Computed values

[HSE06] silicon, interstitial rhenium atom, charge 0, spin 1/2, about D2 symmetry, nucleus: Si with 4 Si at 2.35 to 2.36 Å, 4.5 Å from the atom with the most spin, mean of 4 alike, the higher in isotropic coupling's size of 2 such (remark: sensitive to the k-mesh; the isotropic part lacks core polarization): isotropic ²⁹Si hyperfine coupling a = -23.9 MHz, axial ²⁹Si hyperfine coupling b (A∥ = a + 2b) = -0.70 MHz